Calculated properties

At the r2SCAN+rVV10 level, a short-circuited W(110)/Hf0.5Zr0.5O2(001)/W(110) capacitor with a polar Pca2_1 film (8 cation planes thick, ordered alloy, bcc W strained to fit the film, abrupt single-domain model, polarization counted from cubic fluorite, with Mo in place of all the outermost cations and 1 O added for each outermost cation at its top interface, polarized toward the top interface, planes counted from the interface that the polarization points away from) (remark: not checked against measurements) shows an electronic density of states D(EF) in cation layer 1 of 0.096 per eV per cation, an electronic density of states D(EF) in cation layer 2 of 0.0055 per eV per cation, an electronic density of states D(EF) in cation layer 3 of 0.00028 per eV per cation, an electronic density of states D(EF) in cation layer 4 of 2.3e-05 per eV per cation, an electronic density of states D(EF) in cation layer 5 of 9.3e-05 per eV per cation and an electronic density of states D(EF) in cation layer 6 of 0.0013 per eV per cation.